{"compound": "β-Si3N4(0001) (NH2: 6.0 nm⁻², NH: 6.0 nm⁻²)", "system": "band of the N-H stretch of weakly hydrogen-bonded NH2 bonded to Si (one mode per cell) at the reacting site before the step N-HfCl2(NH2)* + NH3 → N-HfCl(NH2)2* + HCl (earlier: HfCl4 binds at N-H and loses Cl as HCl, then NH3 replaces the grafted group's Cl with NH2, releasing HCl), 1.5 nm² per periodic cell", "method": "DFT (PBEsol)", "mean length of the stretching bonds [Å]": 1.038}
{"compound": "m-ZrO2", "system": "pair made of Ga at the Zr position and Sc at the Zr position (Ga(Zr)–Sc(Zr)), charge -1, spin 1/2, about C1 symmetry, nucleus: O with 3 Zr at 2.05 to 2.20 Å, 2.73 Å from the atom with the most spin", "method": "hybrid DFT (HSE06)", "remark": "this charge is never the stable one; the sign means little, as η is near 1", "quadrupole coupling eQVzz/h of ¹⁷O [MHz]": 1.14, "field-gradient asymmetry η": 0.97}
{"compound": "Ta(110) surface, no adsorbates or surface termination groups", "system": "reaction C5H5* → C5H4* + H* (ligand's decomposition on a metal; following CpH → C5H5* + H), in-plane supercell area 1.23 nm²", "method": "r²SCAN+rVV10", "remark": "not checked against measurements", "reaction energy [eV]": -0.62, "reaction energy (to the product, at the best site found) [eV]": -0.91}
{"compound": "individual germanium adatom on the surface of monolayer 1T-PtS2", "method": "transition-state theory on r²SCAN+rVV10", "remark": "this method missed its lab check on barriers; the program warned about an electronic state", "rate per path of hopping in the easiest direction (25 °C) [s⁻¹]": 2.7e+10, "rate per path of hopping in the easiest direction (100 °C) [s⁻¹]": 6.5e+10}
{"compound": "the reaction HfHCl2* → HfCl2* + H* on Hf/N-terminated HfN(100)", "method": "harmonic transition-state theory on optB88-vdW//rev-vdW-DF2", "remark": "the same calculation in rev-vdW-DF2 missed its lab check on barriers", "log10 of the forward rate constant in s⁻¹ (200 °C)": 5.7, "log10 of the forward rate constant in s⁻¹ (300 °C)": 7.0, "log10 of the forward rate constant in s⁻¹ (400 °C)": 7.9, "log10 of the backward rate constant in s⁻¹ (300 °C, per site at unit coverages)": 9.1}
{"compound": "MgO", "system": "Re at the Mg position (Re(Mg)), charge +1, spin 1, about D4h symmetry, nucleus: O with 1 Re at 2.06 Å and 5 Mg at 2.14 to 2.17 Å, 2.06 Å from the atom with the most spin, mean of 2 alike", "method": "PBEsol on HSE06 geometries", "isotropic ¹⁷O hyperfine coupling a [MHz]": -0.61, "axial ¹⁷O hyperfine coupling b (A∥ = a + 2b) [MHz]": 4.96, "quadrupole coupling eQVzz/h of ¹⁷O [MHz]": -2.47, "net spin on the atom (in its Voronoi cell) [electrons]": 0.137}
{"compound": "bare α-Al2O3(1-102)", "system": "ordered monolayer of the amine C12H27N (R-NH2 → RNH2*, R = dodecyl), 4.11 molecules per nm², 1 per cell", "method": "BEEF-vdW on rev-vdW-DF2 geometries", "remark": "not checked against measurements", "reaction energy per molecule (from the uncoated surface and the gas, negative if favourable) [eV]": -2.05}
{"compound": "gas-phase abstraction Rh(MeCp)(chd) + Cl → Rh(cyclo[CH2CHCHCHCHCH])(MeCp) + HCl", "system": "chd: 1,3-cyclohexadiene", "method": "PW6B95-D3(BJ)//ωB97X-D3(BJ)", "remark": "the same calculation in ωB97M-V missed its lab check on transition metals' reaction enthalpies", "reaction enthalpy at 298 K [kJ/mol]": -95.4}
{"compound": "polar orthorhombic (Pca21) ZrO2 with La on 3.12% of the cation sites and Cl on 1.56% of the anion sites", "system": "stress-free, one quasi-random Zr31LaO63Cl cell, uniform polarization reversal with oxygen crossing the cation planes, through Pbcm", "method": "DFT (LDA)", "remark": "the same calculation in r2SCAN+rVV10 missed its lab check; real films switch at far lower fields", "intrinsic coercive field from the path's steepest slope (forward) [MV/cm]": 15.1, "intrinsic coercive field from the path's steepest slope (backward) [MV/cm]": 14.0}
{"compound": "Ge–Si bond oxidation by aqueous H2O2/HF in the GeH2(OH)-SiH3 cluster model of SiGe", "system": "1 mol dm⁻³ preassociated etchant, 3 further water molecules treated explicitly, oxidation in more than one elementary step", "method": "ωB97M-V/SMD//B3LYP-D4", "remark": "this method missed its lab check", "electronic energy of the reactant complex relative to the separated reactants [kJ/mol]": -32.6, "electronic energy of the intermediate relative to the separated reactants (with the bond whole) [kJ/mol]": -35.3, "electronic energy of the second transition state relative to the separated reactants (Ge-O forms, Si-O forms, Ge-Si breaks, O-O breaks and 2 H transfers) [kJ/mol]": 29.1, "electronic energy of the product complex relative to the separated reactants [kJ/mol]": -490.9}
{"compound": "indium zinc oxide (amorphous, 1 In per 3 Zn)", "system": "O atom (bonded to 2 In and 2 Zn; to 1 In and 3 Zn without the defect; 2.99 Å from the defect) at interstitial H (charge +1; as a hydroxyl; nearest metals Zn at 2.4 Å, Zn at 2.5 Å, In at 2.6 Å, In at 2.9 Å and Zn at 2.9 Å)", "method": "DFT (r2SCAN)", "remark": "not checked against measurements; a learned potential made the glass; includes a lasting rearrangement of the glass; without the cell's charged background, about 0.2 eV higher per unit of positive charge; with the core hole its sign may differ", "initial-state O 1s binding-energy shift (relative to its element's mean in the defect-free film) [eV]": -0.38, "initial-state O 1s binding-energy shift (relative to the same atom without the defect) [eV]": -0.19}
{"compound": "pseudomorphic Al0.25Ga0.75N layer on a GaN(0001) substrate", "system": "Ga atom (bonded to 3 N at 1.88 Å and 1 H at 1.93 Å; bonded to the added H; 1.7 Å into the GaN from the interface at the Ga face (0001) of GaN) at interstitial H (charge +1; 0.2 Å into the Al0.25Ga0.75N from the interface at the Ga face (0001) of GaN) in a stack", "method": "PBEsol ΔSCF on HSE06 geometries", "remark": "atoms' shifts narrowly missed their lab check; one small model of the interface; the alloy is an ordered stand-in", "core-level Ga 2p binding-energy shift (relative to the same atom without the defect) [eV]": 1.06, "initial-state part of the Ga 2p shift (relative to the same atom without the defect) [eV]": 1.21, "final-state (screening) part of the Ga 2p shift (relative to the same atom without the defect) [eV]": -0.15}